r2SCAN+rVV10 run on densified amorphous SiO2, one HCl molecule, at one cell's bottleneck, in a ring of 8 Si and 8 O atoms, centred 1.77 Å from the nearest atom of the undisturbed glass, closest contact H to O 1.71 Å, at the transition state (remark: the glass is a bond-switching model; for the intact gas, which may also react with the glass) finished: net Bader charge on the molecule = -0.01 e, intramolecular bond distance = 1.308 Å, maximum atomic displacement of the glass = 1.01 Å, glass strain energy = 1.25 eV, residual E_strain (gas removed) = 0.08 eV